{"formula": "Ru diffusion in Rh (bulk)", "xc": "PBEsol", "remark": "the same calculation in r2SCAN missed its lab check", "substitutional Ru energy relative to the most stable Ru site there [eV]": 0.00}